According to HSE06 on r2SCAN geometries, an O atom (bonded to 1 In and 3 Zn; 2.77 Å from the defect) at an O vacancy (charge +2; the missing O was bonded to 4 In; nearest metals In at 2.1 Å, In at 2.3 Å, In at 2.6 Å, In at 2.7 Å and Zn at 3.0 Å) in a-In-Zn-O (cation ratio In:Zn = 1:1) (remark: such values missed their lab check; a learned potential made the glass; includes a lasting rearrangement of the glass) has a quadrupole coupling C_Q of ¹⁷O of -4.42 MHz. According to LAK on r2SCAN geometries, an O atom (bonded to 2 In and 2 Zn at 1.90 to 2.28 Å) (the higher in coupling of 2 such) in amorphous InGaZnO4 (cooled at 270 K/ps) (defect-free, quenched sample 6) (remark: such values missed their lab check; a learned potential made the glass) has a quadrupole coupling C_Q of ¹⁷O of 1.29 MHz. According to HSE06 on r2SCAN geometries, an O atom (bonded to 1 In, 2 Ga and 1 Zn; to 2 Ga and 2 Zn without the defect; 2.83 Å from the defect) at interstitial H (charge -1; as a hydroxyl; nearest metals Zn at 2.4 Å, Ga at 2.6 Å, Ga at 2.7 Å, Zn at 3.0 Å and Ga at 3.0 Å) in a-In–Ga–Zn–O with cation ratio In:Ga:Zn = 1:1:2 (remark: such values missed their lab check; a learned potential made the glass; metals trap two of the electrons, and in HSE06 such forms are almost never as stable as charge +1) has a quadrupole coupling C_Q of ¹⁷O of 3.46 MHz. At the HSE06 on r2SCAN geometries level, an O atom (bonded to 2 In, 1 Ga and 1 Zn at 1.86 to 2.32 Å) in a-In–Ga–Zn–O with cation ratio In:Ga:Zn = 2:2:1 (pristine, quenched model 3) (remark: such values missed their lab check; a learned potential made the glass) shows a quadrupole coupling C_Q of ¹⁷O of -1.70 MHz. At the r2SCAN with semicore states level, an O atom (bonded to 2 In, 1 Ga and 1 Zn at 1.82 to 2.44 Å) in amorphous In-Ga-Zn oxide (In:Ga:Zn = 2:1:1) (defect-free, quenched sample 2) (remark: such values missed their lab check; a learned potential made the glass) shows a quadrupole coupling C_Q of ¹⁷O of 4.82 MHz. At the r2SCAN level, an O atom (bonded to 4 In; to 3 In without the defect; 3.77 Å from the defect) at an O vacancy (charge +2; the missing O was bonded to 3 In; nearest metals In at 2.1 Å, In at 2.4 Å, In at 2.5 Å, Ga at 3.1 Å and Zn at 3.5 Å) in amorphous In-Ga-Zn oxide (In:Ga:Zn = 5:1:3) (remark: such values missed their lab check; a learned potential made the glass) shows a quadrupole coupling C_Q of ¹⁷O of -2.03 MHz and a field-gradient asymmetry η of 0.77. According to r2SCAN, an O atom (bonded to 2 In and 1 Ga; 2.88 Å from the defect) at an O vacancy holding two H (charge +2; as one H on metal and a hydroxyl; the missing O was bonded to 1 In and 2 Ga; nearest metals In at 2.0 Å, Ga at 2.2 Å, Ga at 2.2 Å, Ga at 3.2 Å and In at 3.3 Å) in a-In-Ga-O (cation ratio In:Ga = 1:1) (remark: such values missed their lab check; a learned potential made the glass; the structure isn't a minimum in HSE06) has a quadrupole coupling C_Q of ¹⁷O of 3.55 MHz and a field-gradient asymmetry η of 0.50. At the HSE06 on r2SCAN geometries level, an O atom (bonded to 4 In at 2.08 to 2.54 Å) in amorphous In$_2$O$_3$ (pristine, quenched model 3) (remark: such values missed their lab check; a learned potential made the glass) shows a quadrupole coupling C_Q of ¹⁷O of 3.39 MHz. According to LAK on r2SCAN geometries, an O atom (bonded to 1 In and 2 Ga; 3.13 Å from the defect) at interstitial H (charge +1; as a hydroxyl; nearest metals Ga at 2.3 Å, Ga at 2.4 Å, Ga at 2.5 Å, In at 3.1 Å and In at 3.2 Å) in a-In-Ga-O (cation ratio In:Ga = 1:5) (remark: such values missed their lab check; a learned potential made the glass) has a quadrupole coupling C_Q of ¹⁷O of 5.41 MHz. At the LAK on r2SCAN geometries level, an O atom (bonded to 1 In and 3 Zn; 2.95 Å from the defect) at an O vacancy (charge 0; the missing O was bonded to 4 Zn; nearest metals Zn at 1.7 Å, Zn at 1.9 Å, Zn at 1.9 Å, Zn at 3.0 Å and In at 3.4 Å) in a-In–Ga–Zn–O with cation ratio In:Ga:Zn = 1:1:4 (remark: such values missed their lab check; a learned potential made the glass) shows a quadrupole coupling C_Q of ¹⁷O of 1.56 MHz. According to r2SCAN, an O atom (bonded to 4 Zn; 2.49 Å from the defect) at an O vacancy holding one H (charge +1; as H on metal; the missing O was bonded to 1 In and 3 Zn; nearest metals Zn at 1.9 Å, In at 2.1 Å, Zn at 2.3 Å, Zn at 2.8 Å and Zn at 3.2 Å) in a-In-Zn-O (cation ratio In:Zn = 1:3) (remark: such values missed their lab check; a learned potential made the glass) has a quadrupole coupling C_Q of ¹⁷O of 2.93 MHz and a field-gradient asymmetry η of 0.28. At the LAK on r2SCAN geometries level, an O atom (bonded to 2 In and 1 Ga; to 3 In and 1 Ga without the defect; 3.79 Å from the defect) at interstitial H (charge +1; as a hydroxyl; nearest metals In at 2.5 Å, In at 2.6 Å, In at 2.8 Å, In at 2.9 Å and In at 2.9 Å) in a-In–Ga–Zn–O with cation ratio In:Ga:Zn = 10:1:1 (remark: such values missed their lab check; a learned potential made the glass; the structure isn't a minimum in HSE06; includes a lasting rearrangement of the glass) shows a quadrupole coupling C_Q of ¹⁷O of 4.27 MHz. According to LAK on r2SCAN geometries, an O atom (bonded to 2 Ga and 1 Zn at 1.85 to 2.00 Å) in a-In–Ga–Zn–O with cation ratio In:Ga:Zn = 1:3:2 (pristine, quenched model 7) (remark: such values missed their lab check; a learned potential made the glass) has a quadrupole coupling C_Q of ¹⁷O of 5.71 MHz. According to r2SCAN, an O atom (bonded to 1 In and 2 Ga; 2.85 Å from the defect) at an O vacancy holding two H (charge 0; as two H on metals; the missing O was bonded to 1 In, 1 Ga and 2 Zn; nearest metals Zn at 1.9 Å, Ga at 1.9 Å, Zn at 2.2 Å, In at 2.8 Å and Ga at 3.4 Å) in amorphous In-Ga-Zn oxide (In:Ga:Zn = 3:1:2) (remark: such values missed their lab check; a learned potential made the glass) has a quadrupole coupling C_Q of ¹⁷O of 6.17 MHz and a field-gradient asymmetry η of 0.53. At the HSE06 on r2SCAN geometries level, an O atom (bonded to 2 In and 2 Zn at 1.93 to 2.26 Å) in a-In–Ga–Zn–O with cation ratio In:Ga:Zn = 1:3:6 (pristine, quenched model 3) (remark: such values missed their lab check; a learned potential made the glass) shows a quadrupole coupling C_Q of ¹⁷O of -2.94 MHz. According to r2SCAN, an O atom (bonded to 1 In, 1 Ga and 1 Zn; 3.52 Å from the defect) at interstitial H (charge +1; as a hydroxyl; nearest metals In at 2.7 Å, Ga at 2.9 Å, In at 2.9 Å, Ga at 3.2 Å and Ga at 3.3 Å) in a-In–Ga–Zn–O with cation ratio In:Ga:Zn = 1:2:1 (remark: such values missed their lab check; a learned potential made the glass; includes a lasting rearrangement of the glass) has a quadrupole coupling C_Q of ¹⁷O of 4.92 MHz and a field-gradient asymmetry η of 0.06. At the r2SCAN level, an O atom (bonded to 3 In at 2.10 to 2.15 Å) in a-In-Zn-O (cation ratio In:Zn = 2:1) (pristine, quenched model 1) (remark: such values missed their lab check; a learned potential made the glass) shows a quadrupole coupling C_Q of ¹⁷O of 5.03 MHz and a field-gradient asymmetry η of 0.68.